Calculated properties

[SG4] CaSn2Bi2 in Cmcm: calculated bandgap = 0.0 eV
[GW (G₀W₀@r²SCAN)] PbBrI in Pnma, (100) facet, 8.7 Å film: calculated bandgap = 4.2 eV
[vdW-DF-cx] LiBC in P63/mmc, (11-20) facet, 8.2 Å film: calculated bandgap = 1.2 eV
[evGW0@PBEsol] Ba2Pd2Se3S in Pm: calculated bandgap = 0.8 eV
[DFT-HSE06] Zr2RuPd in P4/mmm, (110) surface, 4.6 Å film: calculated bandgap = 0.0 eV
[MS1] RbLi2Br3 in Immm: calculated bandgap = 5.2 eV
[DFT (LDA)] TiPt3, (100)-oriented film, about 8 Å thick, with Ni for the outermost Pt: calculated bandgap = 0.0 eV
[DFT (LDA)] CaV2O6 in C2/m: calculated bandgap = 2.7 eV
[GAM] Cd3HgO4 in Pmn21, (110) facet, 9.6 Å film: calculated bandgap = 0.7 eV
[SOGGA] HgGeS, (11-20)-oriented film, about 9 Å thick: calculated bandgap = 0.5 eV
[HISS] Fe5O8 in C2/m, (110) facet, 14.3 Å film (remark: doubtful: the run may have ended in a false, metastable or unconverged electronic or spin state): calculated bandgap = 0.0 eV
[DFT-HSE06] Co2Pt2NiAl in C2/m, (010) facet, 5.5 Å film: calculated bandgap = 0.0 eV
[GAM] SrYAuSe3 in P21/m, (010) facet, 10.2 Å film: calculated bandgap = 1.4 eV
[DFT-HSE06] Cu3Sn, (111) film, about 9 Å thick, with Al for the outermost Sn: calculated bandgap = 0.0 eV
[HSEsol] Ca4Mg3 in R-3: calculated bandgap = 0.0 eV
[DFT-HSE06] Zr3PdPt3As4 in Cm: calculated bandgap = 1.2 eV
[DFT-HSE06] LiScIrSb in F-43m, (110) facet, 6.8 Å film: calculated bandgap = 0.0 eV
[DFT-HSE06] TiNbMoCu in F-43m: calculated bandgap = 0.0 eV
[HSE03] BaSe2S in P-421m: calculated bandgap = 1.8 eV
[DFT-HSE06] AgCu5 in Amm2, (110) facet, 5.5 Å film: calculated bandgap = 0.0 eV
[DFT-r2SCAN] VCr2Pt8 in Immm, (001) facet, 5.8 Å film: calculated bandgap = 0.0 eV
[DFT-r2SCAN] Fe5Si in P-3m1, (10-10) facet, 13.6 Å film: calculated bandgap = 0.0 eV
[DFT-r2SCAN] TaW3Si8 in C2/m: calculated bandgap = 0.0 eV
[vdW-DF2] Zr2ZnIn in Pmmm, (110) surface, 7.4 Å film: calculated bandgap = 0.0 eV
[HSE12] Au8Sn in I4/mmm, (001) facet, 8.2 Å film: calculated bandgap = 0.0 eV
[DFT-HSE06] CuGeNO in Pmc21: calculated bandgap = 2.4 eV
[HSEsol] MnSn2O2Cl2 in C2/m, sheet, 1 layer (remark: not the ground state): calculated bandgap = 3.0 eV
[DFT (LDA)] CaO2, (001)-oriented film, about 14 Å thick: calculated bandgap = 1.7 eV
[DFT-HSE06] La6As3Bi2Sb in C2/m: calculated bandgap = 0.0 eV
[DFT-r2SCAN] BaMg6Zn4 in P-6m2: calculated bandgap = 0.0 eV
[HISS] Ba2Mg6In in C2/m: calculated bandgap = 0.0 eV
[DFT-HSE06] Zr3IrNi2Zn3 in P-62m, (10-10) facet, 6.1 Å film: calculated bandgap = 0.0 eV